Zn2Si2AsP3 in C2
functional: r2SCAN50
computed band gap: 3.98 eV

thortveitite (scandium disilicate)
functional: DD-RSH-CAM
computed band gap: 8.84 eV